Calculated properties

r²SCAN shifted to the HSE06 gap predicts that K2PtC4N4I2 [P21/c] has a refractive index at long wavelengths of 1.94, an electronic permittivity of 3.77, a refractive index at 589 nm of 2.06, a birefringence at long wavelengths of 0.401, a birefringence at 589 nm of 0.612 and an onset of direct absorption at 1 per μm of 2.92 eV. r²SCAN+rVV10 predicts that Zn2LaSb2 [P-3m1] has a resistivity times mean free path along worst axis of 143 ×10⁻¹⁶ Ω m².